DFT results

trigonal In$_7$GaTe$_2$Se$_6$ (P3m1), neutral v$_\text{In}$ center (site 6 of 7), 48-atom host supercell, chemical potentials taken from the elemental phases by PET-OMat-S+D3(BJ) (machine-learned potential) => ΔE$_f$ 2.25 eV